Simulation summary

crystal  space group  system  theory  remark  result
non-crystalline In-Ga oxide of metal composition In:Ga = 3:1  -  In atom (neighbours O at 2.12, 2.14, 2.15, 2.19 and 2.56 Å; H at 1.82 Å; nearest metal In at 3.13 Å; 1.82 Å from the defect) at interstitial H (charge -1; as H on metal; nearest metals In at 1.8 Å, In at 1.9 Å, Ga at 3.1 Å, In at 3.2 Å and In at 3.4 Å)  r2SCAN ΔSCF  not checked against measurements; a learned potential made the glass; usually not the lowest form at this charge; includes a lasting rearrangement of the glass; without the cell's charged background, about 0.2 eV higher per unit of positive charge  In 3d binding energy relative to the average for indium in the defect-free film -0.13 eV
triclinic IrTe2  P-1  relaxed using the r2SCAN functional, a the shortest axis and c the longest  HSE06 + Boltzmann transport with a constant mean free path  the same calculation in r2SCAN missed its lab check; without dispersion, so weakly bound layers or chains may lie too far apart; the mean Hall coefficient's sign depends on the scattering that is assumed; so anisotropic that a polycrystal's value can lie far from the mean  Hall carrier concentration n_H at 295 K (from the magnitude of the mean R_H) 1.77 ×10²² cm⁻³; Hall mobility per nanometre of carrier mean free path (T = 295 K) 1.21 cm² V⁻¹ s⁻¹